crystal  system  method  remark  result
clean W(110) surface  reaction MoOF4 → MoF4* + O* at a full inhibitor layer of bis(dimethylamino)dimethylsilane (bound by SiMe2(NMe2)2 → SiC4H12N* + C2H6N*; 1.3 per nm²), less one molecule per cell,, 1.48 nm² surface unit cell  r2SCAN+rVV10  -  d(Mo–O) of the reacting pair at the TS 2.38 Å; d(O–W) of the reacting pair at the TS 2.06 Å
non-crystalline SiO<sub>2</sub> with 4.1 surface OH groups per square nanometer  reaction [C2H5O]* + MoOCl4 → Cl* + [C2H5O]MoOCl3 at a full inhibitor layer of ethanol (bound by EtOH + OH* → C2H5O* + H2O; 3.4 per nm²), 1.45 nm² surface unit cell  r2SCAN+rVV10  an unconfirmed saddle; one patch of a glass that a learned potential made; the slab has a lower form  d(Mo–O) of the reacting pair at the TS 1.95 Å; d(Cl–Si) of the reacting pair at the TS 2.20 Å; d(Mo–Cl) of the reacting pair at the TS 2.67 Å; d(O–Si) of the reacting pair at the TS 2.32 Å
amorphous WO3 with 4.1 OH per nm² (a model of tungsten's native oxide)  reaction MoCl5 → MoCl4* + Cl* at a full inhibitor layer of bis(dimethylamino)dimethylsilane (bound by SiMe2(NMe2)2 + 2 H* → SiC4H13N* + C2H7N; 2.0 per nm²), less one molecule per cell,, 1.46 nm² cell  r2SCAN+rVV10  an unconfirmed saddle; one patch of a glass that a learned potential made  d(Mo–O) of the reacting pair at the TS 1.99 Å; d(Cl–W) of the reacting pair at the TS 3.04 Å; d(Mo–Cl) of the reacting pair at the TS 2.43 Å; d(O–W) of the reacting pair at the TS 1.84 Å
hydroxylated m-ZrO<sub>2</sub>(-111) slab carrying 4.5 bridging OH per nm²  reaction MoCl5 → MoCl4* + Cl* at a full inhibitor layer of acetylacetone (enol) (bound by Hacac + OH* → C5H7O2* + H2O; 3.0 per nm²), less one molecule per cell,, 1.33 nm² surface unit cell  r2SCAN+rVV10  an unconfirmed saddle; the reference layer relaxed to a lower form  d(Mo–O) of the reacting pair at the TS 1.72 Å; d(Cl–Zr) of the reacting pair at the TS 2.64 Å; d(Mo–Cl) of the reacting pair at the TS 3.08 Å